compound & symmetry & case & functional & remark & result \\
\hline
hydroxylated monoclinic ZrO2(001), with 7.5 bridging OH per nm² & - & band of the O-H stretch of OH bonded to two Zr (one mode per cell) at the reacting site after the step O-H* + HfCl4 → O-HfCl3* + HCl, 1.1 nm² cell & DFT-PBEsol & such values missed their lab check in r2SCAN+rVV10; the product may have lower forms & harmonic wavenumber 3715 cm-1 \\
wurtzite ZnO & P63mc & Al on Zn's site, charge +1, C3v symmetry, local vibrational mode: the highest of 5, 2-fold degenerate & DFT (r2SCAN) & its lab check passed, but had no case like this & harmonic wavenumber 697 cm-1 \\
β-Si$_{3}$N$_{4}$(0001) with 6.0 NH$_{2}$/nm² and 6.0 NH/nm² & - & band of the N-H stretch of hydrogen-bonded NH2 bonded to Hf and Si (the lower in wavenumber of 2 such; one mode per cell) at the reacting site before the step N-H* + N-Hf(NH2)3* → (N)2Hf(NH2)2* + NH3 (earlier: HfCl4 binds at N-H and loses Cl as HCl, then NH3 replaces the grafted group's Cl with NH2, releasing HCl (three times)), 1.5 nm² cell & rev-vdW-DF2 & such values missed their lab check in r2SCAN+rVV10 & harmonic wavenumber 3143 cm-1 \\
hexagonal La$_{2}$O$_{3}$ & - & Si–Si defect pair (Si$_\text{La}$–Si$_\text{La}$), charge 0, C1 but nearly Cs symmetry, local vibrational mode: the 3rd highest of 6 & RPBE at r²SCAN's lattice & its lab check passed, but had no case like this & harmonic wavenumber 798 cm-1 \\
α-cristobalite SiO$_{2}$(101) with a single-silanol density of 4.9 nm⁻² & - & band of the O-H stretch of weakly hydrogen-bonded OH bonded to Si (the higher in wavenumber of 2 such; 2 modes per cell) at the reacting site before the step O-H* + RuCp2 → O-Ru(C5H5)* + CpH, 1.6 nm² cell & r²SCAN+rVV10 & such values missed their lab check in r2SCAN+rVV10 & harmonic wavenumber (intensity-weighted mean) 3773 cm-1; harmonic wavenumber with D in place of H 2747 cm-1 \\
OH-covered monoclinic HfO$_{2}$($\bar{1}$11) (2.3 terminal OH nm⁻², 2.3 bridging OH nm⁻²) & - & band of the bend of OH bonded to two Hf (the highest in wavenumber of 3 such; 2 modes per cell) at the reacting site before the step O-H* + HfCp2Cl2 → O-Hf(C5H5)2Cl* + HCl, 1.3 nm² cell & r²SCAN+rVV10 & such values missed their lab check in r2SCAN+rVV10; other bonds also changed, which the equation doesn't show & harmonic wavenumber (intensity-weighted mean) 830 cm-1; harmonic wavenumber with D in place of H 616 cm-1 \\
Si(111) with each topmost Si atom capped by a single OH group & - & band of the bend of OH bonded to Si (mixed with the motion of the slab's own bonds; Si-O stretch of OH bonded to Si; 8 modes per cell) at the reacting site before the step O-H* + HfCl4 → O-HfCl3* + HCl, 1.2 nm² cell & DFT-PBEsol & an idealized termination & harmonic wavenumber (intensity-weighted mean) 916 cm-1 \\
Ru(0001), with a quarter layer of O in hcp hollows (2×2) & - & band of the antisymmetric Pt-C stretch of CH3 bonded to Pt (mixed with the skeletal bend at CH bonded to two C and Pt; 3 modes per cell) at the reacting site after the step Pt(MeCp)Me3 → C9H15Pt* + H* (Pt(MeCp)Me3 dissociates at a C-H bond of the ring's methyl), 1.0 nm² cell & DFT-PBEsol & such values missed their lab check in r2SCAN+rVV10; the product may have lower forms & harmonic wavenumber (intensity-weighted mean) 512 cm-1 \\
4H-SiC(0001) with 1 ML of OH atop the surface Si atoms & - & band of the bend of OH bonded to Hf and Si (mixed with the rock of CH3 bonded to N; the lower in wavenumber of 2 such; one mode per cell) at the reacting site after the step O-H* + Hf(NMe2)4 → O-Hf(NMe2)3* + HNMe2, 1.0 nm² cell & r²SCAN+rVV10 & an idealized termination; the product may have lower forms & harmonic wavenumber 1078 cm-1; harmonic wavenumber with D in place of H 813 cm-1 \\
zinc-blende GaAs & F-43m & Be on Ga's site next to Sn on Ga's site, charge 0, Cs symmetry, local vibrational mode: the 3rd highest of 3 & HSE06 at r²SCAN's lattice & - & harmonic wavenumber (64-site cell, one k-point) 457 cm-1 \\
2H-WS$_{2}$ & - & Mo–H defect pair (Mo$_\text{W}$–H$_\text{i}$), 2H polytype, at the measured lattice, charge -1, Cs symmetry, local vibrational mode: the 3rd highest of 4, a bend or wag of H across its bond to S & hybrid DFT (HSE06) & - & harmonic wavenumber 770 cm-1 \\
C & Fd-3m & Sn on C's site next to interstitial C, charge -1, Cs symmetry, local vibrational mode: the 3rd highest of 5 found about its light atoms, mostly of atoms other than the defect's C & DFT (r2SCAN) & the defect has a further local mode, which wasn't calculated & harmonic wavenumber 1511 cm-1 \\